DFT results

tetragonal Pt6SnTi [P4/mmm], neutral Ti monovacancy, 32-atom supercell, referenced to the pure elements | PET-OMat-S (machine-learned potential) | E_f 3.73 eV
monoclinic PdPtSe2Te2 [Pc], neutral Te antisite on the Se site (next to 1 Pd, 2 Pt and 1 Te), 24-atom supercell, referenced to the pure elements | r2SCAN meta-GGA | E_f 0.02 eV
cubic CMgTi3 [Pm-3m], neutral Mg antisite on the Ti site, 40 atoms per supercell | DFT-LDA | DOS within ~0.4 eV of E_F 0.686 states/eV per atom
tetragonal Ga2In2Mg [P4/mbm] | DFT (PBEsol) | minimum optical phonon frequency ω_min at the Γ point (imaginary modes negative) 38.10 cm^-1
trigonal ordered GaP0.625As0.375 [P3m1], Ga-site Zn (site 2 of 8), on 1 of 24 sublattice sites | r2SCAN meta-GGA | lattice constant a 3.890 angstrom | unit cell dimension c 25.78 angstrom | average nearest-neighbor distance at the 4-coordinate dopant site 2.374 angstrom | relative change in volume per atom -0.172 %
tetragonal BiLu2O2 (101) [I4/mmm], t_film = 7.2 Å | HSE06 hybrid DFT | DOS within ~0.2 eV of E_F 0.187 states/eV per atom
triclinic ordered GaTe0.125Se0.875 [P1], Se-site P (site 3 of 7), on 1 of 14 sublattice sites | r2SCAN+D3(BJ) (remark: doubtful: the moment doesn't fit the electron count, so bands are partly filled on this k-mesh) | net spin magnetisation per cell 0.556 μ_B | largest atomic spin magnetic moment 0.083 μ_B
BaSrGe3 [Cmcm] | DFT (PBEsol) | DOS within ~0.2 eV of E_F 0.529 states/eV per atom